Simulation summary

At the PBE0-D3(BJ)/SMD//B3LYP-D4 level, Si-O scission by HF2⁻ (aqueous, HSQ cluster model SiH3-OSiH3) (with 3 extra explicit water molecules and 1 M etchant, via an associative route) (remark: this method missed its lab check) shows a Gibbs energy barrier at 25 °C (largest rise from the reactants or any minimum reached first) of 64.8 kJ/mol and a log10 of the Eyring rate per bond in s⁻¹ (25 °C, 1 mol/L of etchant) of 1.4.
According to LC-ωPBE-D3(BJ)/SMD//B3LYP-D4, the reaction of Si(OH)3-OPO(OH)2 (phosphosilicate glass model cluster) with OH⁻ in water to break the Si–O bond (with 3 extra explicit water molecules and 1 M etchant, via an associative route) (remark: this method missed its lab check) has a Gibbs energy barrier at 25 °C (largest rise from the reactants or any minimum reached first) of 45.2 kJ/mol and a log10 of the Eyring rate per bond in s⁻¹ (25 °C, 1 mol/L of etchant) of 4.9.
According to ωB97M-V/C-PCM//B3LYP-D4, Si–N bond cleavage in Si(NH2)3-N(CH3)2 (a cluster model of SiCN) by F⁻ in aqueous solution (with 3 extra explicit water molecules and 1 M etchant, via an associative route) (remark: this method missed its lab check; ωB97M-V's Si-N barriers are far below those from measured etch rates) has a Gibbs energy barrier at 25 °C (largest rise from the reactants or any minimum reached first) of 76.8 kJ/mol and a log10 of the Eyring rate per bond in s⁻¹ (25 °C, 1 mol/L of etchant) of -0.7.
At the PBE0-D3(BJ)/SMD//B3LYP-D4 level, SiF3–CH3 + HF (aqueous Si–C cleavage, low-k organosilicate cluster model) (with 6 extra explicit water molecules and 1 M etchant, via an associative route) (remark: this method missed its lab check) shows a Gibbs energy barrier at 25 °C (largest rise from the reactants or any minimum reached first) of 151.5 kJ/mol and a log10 of the Eyring rate per bond in s⁻¹ (25 °C, 1 mol/L of etchant) of -13.7.
According to ωB97M-V/C-PCM//B3LYP-D4, the solution-phase oxidation by HO2⁻ of the Ge–Si linkage in Ge(SiH3)(OH)2–SiH3 (a cluster mimicking SiGe, with water as solvent) (1 further explicit water, etchant at 1 mol/L, multistep oxidation) (remark: this method missed its lab check; with so few waters the separated reactants lie too high, so the etchant seems too reactive; ωB97M-V's barriers for Ge and SiGe are far above those from measured etch rates) has a Gibbs energy barrier at 25 °C (largest rise from the reactants or any minimum reached first) of 44.2 kJ/mol and a log10 of the Eyring rate per bond in s⁻¹ (25 °C, 1 mol/L of etchant) of 5.1.
According to ωB97M-V/C-PCM//B3LYP-D4, Si–N bond scission in aqueous Si(NH2)3-NHSi(CH3)3, a molecular model of SiCN, by H2O with the aid of H3PO4 (associative alternative to the lowest reaction path identified, at 1 M etchant with 3 more explicit waters) (remark: this method missed its lab check; ωB97M-V's Si-N barriers are far below those from measured etch rates) has a Gibbs energy barrier at 25 °C (largest rise from the reactants or any minimum reached first) of 86.9 kJ/mol.
At the LC-ωPBE-D3(BJ)/SMD//B3LYP-D4 level, the cleavage of the Si-O bond in the hydrogen silsesquioxane model cluster SiH(OH)2-OSiH3 by aqueous HF (with 3 extra explicit water molecules and 1 M etchant, via an associative route) (remark: this method missed its lab check) shows a Gibbs energy barrier at 25 °C (largest rise from the reactants or any minimum reached first) of 58.0 kJ/mol and a log10 of the Eyring rate per bond in s⁻¹ (25 °C, 1 mol/L of etchant) of 2.6.
At the ωB97M-V/SMD//B3LYP-D4 level, aqueous-phase scission of the scandium–nitrogen bond in Sc(OH)2(H2O)-NHSc(OH)2(H2O) (a molecular model for ScN) by H3PO4 (3 extra explicit H2O, [etchant] = 1 M, incoming ligand coordinates to the metal first) (remark: this method missed its lab check; rough, as its top isn't a saddle; the metal has fewer neighbors than in many solids, so may react far more easily than its film; the metal may hold too few waters; ωB97M-V's barriers on metals are below measured ones; forms with a further bridge, which can be much lower, were left out) shows a Gibbs energy barrier at 25 °C (largest rise from the reactants or any minimum reached first) of 54.5 kJ/mol and a log10 of the Eyring rate per bond in s⁻¹ (25 °C, 1 mol/L of etchant) of 3.3.
According to LC-ωPBE-D3(BJ)/SMD//B3LYP-D4, Si-H bond cleavage in SiH(SiH3)2-H (Si cluster model) by aqueous HF (with 3 extra explicit water molecules and 1 M etchant, via an associative route) (remark: this method missed its lab check) has a Gibbs energy barrier at 25 °C (largest rise from the reactants or any minimum reached first) of 89.3 kJ/mol and a log10 of the Eyring rate per bond in s⁻¹ (25 °C, 1 mol/L of etchant) of -2.8.
According to r²SCAN-D4/SMD//B3LYP-D4, the aqueous cleavage of the Ge-O bond of GeH3-OH by H2O2 (keeping its O-O bond) (with 3 extra explicit water molecules and 1 M etchant, via an associative route) (remark: this method missed its lab check) has a Gibbs energy barrier at 25 °C (largest rise from the reactants or any minimum reached first) of 68.2 kJ/mol and a log10 of the Eyring rate per bond in s⁻¹ (25 °C, 1 mol/L of etchant) of 0.9.
At the PBE0-D3(BJ)/SMD//B3LYP-D4 level, the reaction of HF2⁻ with Ge(GeH3)(OH)2-H (a germanium cluster model) in water that breaks the Ge–H bond (with 3 extra explicit water molecules and 1 M etchant, via an associative route) (remark: this method missed its lab check; ωB97M-V's barriers for Ge and SiGe are far above those from measured etch rates) shows a Gibbs energy barrier at 25 °C (largest rise from the reactants or any minimum reached first) of 109.8 kJ/mol and a log10 of the Eyring rate per bond in s⁻¹ (25 °C, 1 mol/L of etchant) of -6.5.
At the PBE0-D3(BJ)/SMD//B3LYP-D4 level, aqueous-phase scission of the silicon–nitrogen bond in Si(CH3)2(NH2)-NHSiH3 (a molecular model for SiCN) by HF (with 3 extra explicit water molecules and 1 M etchant, via an associative route) (remark: this method missed its lab check; probably overstates the barrier, as another protonated group would leave first; ωB97M-V's Si-N barriers are far below those from measured etch rates) shows a Gibbs energy barrier at 25 °C (largest rise from the reactants or any minimum reached first) of 50.8 kJ/mol and a log10 of the Eyring rate per bond in s⁻¹ (25 °C, 1 mol/L of etchant) of 3.9.
According to ωB97M-V/SMD//B3LYP-D4, hydrolytic cleavage of the silicon–carbon bond in Si(OH)3-CH2SiH3 (a molecular model for SiC or SiCO) by H3O⁺ in aqueous acid (no further explicit waters, etchant at 1 mol/L, direct path with no adduct) (remark: this method missed its lab check; with so few waters the separated reactants lie too high, so the etchant seems too reactive) has a Gibbs energy barrier at 25 °C (largest rise from the reactants or any minimum reached first) of 123.9 kJ/mol, a log10 of the Eyring rate per bond in s⁻¹ (25 °C, 1 mol/L of etchant) of -8.9 and a log10 of the second-order Eyring rate constant per bond in L mol⁻¹ s⁻¹ (25 °C, dilute limit) of -8.2.
At the DLPNO-CCSD(T)/CBS//B3LYP-D4 plus ωB97M-V/SMD solvation level, hydrolysis of the Si–N bond in the silicon nitride cluster model Si(NH2)2F-NHSiH3 by water in aqueous solution (3 additional explicit water molecules, pure water, associative pathway, not the lowest one found) (remark: this method missed its lab check; the vibrations don't confirm a saddle; ωB97M-V's Si-N barriers are far below those from measured etch rates) shows a Gibbs energy barrier at 25 °C (largest rise from the reactants or any minimum reached first) of 74.7 kJ/mol.
According to r²SCAN-D4/SMD//B3LYP-D4, the aqueous oxidation of the Si-Si bond of SiH2-Si on an edge of a ten-atom cage cut from silicon and capped with H, as on a (100) face (a cluster model of silicon) by HO2⁻ (3 further explicit waters, etchant at 1 mol/L, multistep oxidation) (remark: this method missed its lab check) has a Gibbs energy barrier at 25 °C (largest rise from the reactants or any minimum reached first) of 31.9 kJ/mol and a log10 of the Eyring rate per bond in s⁻¹ (25 °C, 1 mol/L of etchant) of 7.2.
At the ωB97M-V/SMD//B3LYP-D4 level, the aqueous cleavage of the Si-O bond of Si(OH)-O at a corner of the cube Si8O12, whose other corners bear H (a cluster model of SiO2) by water (+3 explicit H2O, pure H2O, associative) (remark: this method missed its lab check) shows a Gibbs energy barrier at 25 °C (largest rise from the reactants or any minimum reached first) of 97.9 kJ/mol and a log10 of the Eyring rate per bond in s⁻¹ (25 °C, in pure water) of -4.4.
At the r²SCAN-D4/SMD//B3LYP-D4 level, the reaction of HF2⁻ with GeH(GeH3)2-H (a germanium cluster model) in water that breaks the Ge–H bond (6 additional explicit water molecules, 1 M etchant, direct pathway without adduct formation) (remark: this method missed its lab check; ωB97M-V's barriers for Ge and SiGe are far above those from measured etch rates) shows a Gibbs energy barrier at 25 °C (largest rise from the reactants or any minimum reached first) of 126.4 kJ/mol and a log10 of the Eyring rate per bond in s⁻¹ (25 °C, 1 mol/L of etchant) of -9.4.
At the r²SCAN-D4/SMD//B3LYP-D4 level, the aqueous-phase reaction of H2F3⁻ with Si(OH)3-SiH3 (Si cluster model) that breaks the Si-Si bond (with 3 extra explicit water molecules and 1 M etchant, via an associative route) (remark: this method missed its lab check) shows a Gibbs energy barrier at 25 °C (largest rise from the reactants or any minimum reached first) of 47.8 kJ/mol and a log10 of the Eyring rate per bond in s⁻¹ (25 °C, 1 mol/L of etchant) of 4.4.
According to DLPNO-CCSD(T)/CBS//B3LYP-D4 plus ωB97M-V/SMD solvation, the aqueous cleavage of the Si-H bond of SiH(SiH3)2-H (a cluster model of silicon) by water (no further explicit waters, etchant at 1 mol/L, direct path with no adduct) (remark: this method missed its lab check) has a Gibbs energy barrier at 25 °C (largest rise from the reactants or any minimum reached first) of 192.8 kJ/mol and a log10 of the Eyring rate per bond in s⁻¹ (25 °C, in pure water) of -21.0.
At the ωB97M-V/C-PCM//B3LYP-D4 level, aqueous-phase scission of the germanium–tin bond in GeF3-SnH3 (a molecular model for GeSn) by HF (associative pathway, second alternative to the lowest one located, 3 additional explicit waters, etchant concentration 1 mol/L) (remark: this method missed its lab check) shows a Gibbs energy barrier at 25 °C (largest rise from the reactants or any minimum reached first) of 197.5 kJ/mol.
At the PBE0-D3(BJ)/SMD//B3LYP-D4 level, the aqueous cleavage of the Si-O bond of Si(OH)2(O⁻)-OSiH3 (a cluster model of SiO2 in an alkali) by acid hydrolysis with H3O⁺ (3 further explicit waters, etchant at 1 mol/L, an alternative to the lowest path found, associative path) (remark: this method missed its lab check) shows a Gibbs energy barrier at 25 °C (largest rise from the reactants or any minimum reached first) of 74.9 kJ/mol.
According to LC-ωPBE-D3(BJ)/SMD//B3LYP-D4, the aqueous cleavage of the Ge-Si bond of GeH-Si at a corner of a ten-atom cage cut from silicon and capped with H, as on a (111) face, with Si elsewhere (a cluster model of SiGe) by F⁻ (3 further explicit waters, etchant at 1 mol/L, an alternative to the lowest path found, direct path with no adduct) (remark: this method missed its lab check; rough, as a constrained structure stands in for a saddle; ωB97M-V's barriers for Ge and SiGe are far above those from measured etch rates) has a Gibbs energy barrier at 25 °C (largest rise from the reactants or any minimum reached first) of 191.4 kJ/mol.
At the r²SCAN-D4/SMD//B3LYP-D4 level, the aqueous cleavage of the Si-Si bond of SiH2(OH)-SiH2BH3⁻ (a cluster model of boron-doped silicon) by HF (with 3 extra explicit water molecules and 1 M etchant, via an associative route) (remark: this method missed its lab check) shows a Gibbs energy barrier at 25 °C (largest rise from the reactants or any minimum reached first) of 120.5 kJ/mol and a log10 of the Eyring rate per bond in s⁻¹ (25 °C, 1 mol/L of etchant) of -8.3.
At the ωB97M-V/SMD//B3LYP-D4 level, the aqueous cleavage of the Si-N bond of Si(OSi(OH)3)(OH)2-NHSiH3 (a cluster model of nitride with silica on it) by water (+3 explicit H2O, pure H2O, associative) (remark: this method missed its lab check; ωB97M-V's Si-N barriers are far below those from measured etch rates) shows a Gibbs energy barrier at 25 °C (largest rise from the reactants or any minimum reached first) of 74.3 kJ/mol and a log10 of the Eyring rate per bond in s⁻¹ (25 °C, in pure water) of -0.2.